DFT results

According to r²SCAN, cubic NaHS (P2_13, No. 198) has a D_calc of 1.42 g/cm³ and a cohesive energy per atom of 2.86 eV/atom. Experimentally, NaHS (rhombohedral, R-3m) has a density of 1.79 g/cm³.